According to LAK, B2 LuAu (space group Pm-3m) (+1% biaxial strain parallel to (001)) has a density of states N(E) averaged over approximately E_F ± 0.2 eV of 0.465 states/eV per atom, an average Fermi velocity of 7.857 10⁵ m/s and a mean in-plane stress (negative in compression) of 1.036 GPa.
At the GW (G0W0 from PBE) level, In2AlN3 (space group P-3m1) shows a calculated minimum vertical band gap of 1.565 eV.
At the DFT-PBEsol level, TiW2NbCo8 (space group R3m) shows a crystallographic density D_x of 11.44 g/cm³, an average nearest-neighbour interatomic distance of 2.434 angstrom, an a-axis length of 4.642 angstrom, a c-axis lattice parameter of 22.86 angstrom and a mean bond length between the W site and its 16 nearest neighbours of 2.746 angstrom.
According to DFT-PBE, TiNbC (space group P3m1) has a density of states N(E) averaged over approximately E_F ± 0.2 eV of 1.017 states/eV per atom and an average Fermi velocity of 2.503 10⁵ m/s.